r2SCAN+rVV10 gives OsRb2Cl4F2 in I4/mmm a volume per atom of 24.5 Å³ per atom.
r2SCAN+rVV10 gives AgBaAsSe3 in C2/m a volume per atom of 27.9 Å³ per atom.
r²SCAN gives Sn2Mg3Sr in C2/m a volume per atom of 27.5 Å³ per atom.
r2SCAN+rVV10 gives CeNa5Se4 in Immm a volume per atom of 27.8 Å³ per atom.